Compound & Symmetry & Functional & Calculated electronic band gap [eV] \\
\hline
cubic Mo-Ru compound MoRu₁₂ & Im-3 & DFT-r2SCAN & 0.00 \\